DFT results

We ran DFT-r2SCAN on CsKAg2O4 in C2 (-3% equibiaxial strain in (001), other strain components zero) (remark: without LO-TO splitting) and found that its highest optical phonon frequency at Γ is 601 1/cm.